Calculations on a vacancy–B defect pair (v_{C}–B_{Si}) in 4H-SiC (lowest formation energy configuration for each q) with DD-r²SCAN (remark: its two charges lie on unlike sites or axes; not checked against measurements) yield a (+1/0) charge transition level above the VBM of 2.28 eV, a pressure coefficient of the (+1/0) transition level relative to the valence band maximum of 1 meV/GPa and a linear pressure coefficient of E_CBM − ε(+1/0) of 2 meV/GPa.